DFT results

## ScBr2 adsorbed on Al/Sc-terminated Al3Sc(111)
RPBE//rev-vdW-DF2 results
remark: the same calculation in rev-vdW-DF2 missed its lab check
formation energy (against Sc(s), HBr(g) and H2(g)): -4.35 eV

## the reaction Si3H8* + F* → SiH3SiH2SiH2* + HF* on Si-terminated Mo3Si(110)
harmonic transition-state theory on r2SCAN+rVV10//rev-vdW-DF2 results
remark: the same calculation in rev-vdW-DF2 missed its lab check on barriers
log10 of the forward rate constant in s⁻¹ (200 °C, per site at unit coverages): -4.8
log10 of the forward rate constant in s⁻¹ (300 °C, per site at unit coverages): -1.6
log10 of the forward rate constant in s⁻¹ (400 °C, per site at unit coverages): 0.6